monoclinic AlGeSiO6 in P2; LDA; shortest distance from Ge to its first shell of neighbours 1.724 Å; longest distance from Ge to its first shell of neighbours 1.747 Å